crystal, symmetry, theory, bulk modulus [GPa]
copper germanium sulphide, Imm2, PBEsol, 85